Lu(Hf)-F(O) in monoclinic HfO2 in P21/c (charge -1, spin 1/2, on the O site with 3 Hf at a mean 2.08 Å, about C1 symmetry, nucleus: Hf with 7 O at 2.05 to 2.24 Å, 3.38 Å from the atom with the most spin) was studied in HSE06 hybrid DFT (remark: hardly checked against measurements for such a metal; the orbital term is left out, and may be large; the isotropic part lacks core polarization), where its ¹⁷⁷Hf HFC principal value Aii (lowest in magnitude) equals 17.1 MHz, its intermediate-magnitude principal value of the ¹⁷⁷Hf hyperfine tensor equals 19.9 MHz and its ¹⁷⁷Hf principal hyperfine coupling constant (largest in magnitude) equals 20.1 MHz.